r2SCAN+rVV10 gives Ba₂ScGaSe₅ (space group Cmc2₁, #36) a volume of 27.9 Å³/atom.

r2SCAN+rVV10 gives RbTlSnBr4 (space group I4mm) a volume of 39.0 Å³/atom.

r2SCAN meta-GGA predicts that Zn₅Ga₆ (space group C2/m, #12) has a volume of 17.4 Å³/atom.

r2SCAN meta-GGA predicts that Pd₄Au₅Zn (space group P4/mmm, #123) has a volume of 16.0 Å³/atom.

r2SCAN+rVV10 predicts that SrTeSe₂ (space group Pm, #6) has a volume of 30.8 Å³/atom.

r2SCAN+rVV10 gives YInTe₂ (space group C2/m, #12) a volume of 34.5 Å³/atom.

r2SCAN+rVV10 gives C36H29N3O8 (space group P1) a volume of 9.4 Å³/atom.

r2SCAN+rVV10 gives Rb2PbThSe4 (space group P2/m) a volume of 33.0 Å³/atom.